MgSiF6 (Fm-3m, No. 225) by DFT (PBEsol) -> Poisson's ratio (Hill average) 0.271, longitudinal speed of sound in a polycrystal 7.514 km/s, transverse speed of sound in a polycrystal 4.214 km/s, elastic Debye temperature 604.2 K